DFT results

Al6Se7 (P21/m), on the lattice of In6Se7 by AM05 -> calculated Eg (direct) 0.525 eV
Fe4BiP (P4mm) by PW91 (remark: doubtful: it includes the strain energy of another functional's geometry) -> ΔEf 0.1 eV/atom
B2 CoFe, -1% uniaxial deformation along [110] by MEAM (force field) -> wavenumber of the lowest-lying optical phonon at the Brillouin zone centre (negative if imaginary) 283.1 cm^-1
YAgOSe (I4_1md) by SevenNet-0 (machine-learned potential) -> average volume per atom 19 Å3/atom
ordered SnS0.75Se0.25, sheet, ε_biax = +1.5% in plane by RPBE (remark: doubtful) -> VBM depth below vacuum 4.2 eV
Ti3VO8 (P-4m2), +1.6% uniaxial strain along [001], other dimensions held by PBE -> maximum site-projected spin moment 0.973 μB, strain energy per atom 1.447 meV/atom, uniaxial normal stress (compression negative) 2.803 GPa
Li2ZnTiH8 (P-1), +3% uniaxial strain along [001], other dimensions held by PBE0 -> calculated Eg 3.2 eV
NaAgCl2 (P-3m1) by LDA -> electron effective mass m* 0.37 mₑ
ZrHf2NbSi4 (Pmmm) by PBEsol -> electronic density of states near the Fermi level (within about 0.2 eV) 0.516 states/eV per atom
SnZnSeTe (Pm), -1% biaxial strain in the (001) plane by PET-OMat-S (machine-learned potential) -> strain energy per atom 0.972 meV/atom, ⟨σ∥⟩ (tension positive) -0.512 GPa
Au (Fm-3m) by PBEsol -> incompressibility 175 GPa; vs measured: bulk modulus 180 GPa (fcc)
HfZrO3S (Pmm2) by PBE (remark: doubtful: it relaxed to a cell whose proportions differ from the given one's by over 8%) -> reciprocal of the direction-averaged inverse hole effective mass 1.411 mₑ